monoclinic C14H10Cl3NO4 (C2, #5) / r²SCAN+rVV10 / formation energy -0.33 eV per atom
orthorhombic Ca3Ru (Pnma, #62) / r2SCAN / formation energy 0.11 eV per atom
tetragonal Rb4Np3S10 (I4/mmm, #139) / r²SCAN+rVV10 / formation energy -1.46 eV per atom
triclinic C23H32N4 (P1, #1) / r²SCAN+rVV10 / formation energy -0.05 eV per atom
Rb3CrNp2S6 (C2/m) / r²SCAN+rVV10 / formation energy -1.64 eV per atom
tetragonal NaLi2Np2O7 (I4/mmm, #139) / r2SCAN / formation energy -2.77 eV per atom
orthorhombic Ba2Pd3As (Pmm2, #25) / r2SCAN / formation energy -0.76 eV per atom
hexagonal PuPdGa (P63/mmc, #194) / r2SCAN / formation energy -0.70 eV per atom
orthorhombic Sc3Fe4Ge2Si2 (Immm, #71) / r2SCAN / formation energy -0.57 eV per atom
Rh2CuZn8 (Immm) / r2SCAN / formation energy -0.23 eV per atom
monoclinic Sc2Ti3Ga4 (P21/c, #14) / r2SCAN / formation energy -0.58 eV per atom
tetragonal YHf2Co3 (P4/mmm, #123) / r2SCAN / formation energy -0.32 eV per atom